{"compound": "MgNiO2", "space_group": "#166", "system": "(0001) in-plane biaxial strain of -2.4%", "method": "PW91", "calculated band-gap energy [eV]": 1.43}
{"compound": "La2GaAlO6", "space_group": "#127", "method": "GGA-PBEsol", "hole effective mass (harmonic mean over directions) [m_e]": 1.450, "energy per atom referenced to the I4/m atomic arrangement [meV/atom]": 1.641}
{"compound": "Ta2VN3", "space_group": "#187", "method": "PET-OMat-S (machine-learned potential)", "E_form [eV per atom]": -0.98}
{"compound": "ordered Sn0.2Si0.3Ge0.5", "space_group": "#5", "system": "-3% [100] uniaxial strain", "method": "HSE", "calculated band-gap energy [eV]": 0.60}
{"compound": "CsRbClI", "space_group": "P4mm", "system": "-2.4% biaxial strain in the (001) plane", "method": "MACE-MPA-0 (machine-learned potential)", "atomic volume [Å³/atom]": 49.2}
{"compound": "HfVN2", "space_group": "#123", "method": "AM05", "remark": "doubtful", "spin polarization P close to the Fermi level [%]": 22.19, "max. atomic spin moment m_s [Bohr magnetons]": 0.467}
{"compound": "klockmannite CuSe", "system": "(0001) in-plane biaxial strain of -0.75%", "method": "r²SCAN", "D(E) averaged from about 0.4 eV below to about 0.4 eV above E_F [states/eV per atom]": 0.312, "strain energy [meV/atom]": 1.587, "average in-plane stress (tensile positive) [GPa]": -1.524}
{"compound": "demicheleite-(I) (BiSI)", "space_group": "Pnma", "system": "-3% uniaxial strain along [100]", "method": "DFT-LDA", "average electron effective mass [m_e]": 0.26}
{"compound": "RuWCN", "space_group": "#25", "method": "SevenNet-l3i5 (machine-learned potential)", "E_form [eV per atom]": 0.27}
{"compound": "ordered In0.2Al0.8P", "space_group": "#160", "system": "+1% [0001] uniaxial strain", "method": "GGA-PBEsol", "atomic volume [Å³/atom]": 21.5}
{"compound": "Ba3Zr2S7", "space_group": "#139", "system": "(001) in-plane biaxial strain of -1.6%", "method": "r²SCAN+D3(BJ)-ATM", "average electron effective mass [m_e]": 0.25}
{"compound": "In2Al2V2O9", "space_group": "Pbam", "method": "PBE+U", "magnetic moment per atom [μ_B/atom]": 0.13}
{"compound": "LuCrAsS", "space_group": "P4/nmm", "method": "SCAN", "D(E) averaged from about 0.2 eV below to about 0.2 eV above E_F [states/eV per atom]": 0.201, "max. atomic spin moment m_s [Bohr magnetons]": 3.260}
{"compound": "PbAl2ZrSe6", "space_group": "I-42m", "method": "HSE", "calculated band-gap energy [eV]": 0.43}
{"compound": "Cs2AgTiF6", "space_group": "#225", "system": "under 3 GPa", "method": "GGA-PBEsol", "a [Å]": 8.687, "mass density [g/cm³]": 5.426, "average nearest-neighbor distance ⟨d_NN⟩ [Å]": 2.229, "mean bond length between the Ag site and its 6 nearest neighbours [Å]": 2.379}
{"compound": "HfTaReZn", "space_group": "#216", "method": "GGA-PBE", "mean carrier speed at the Fermi energy [10⁵ m/s]": 2.983}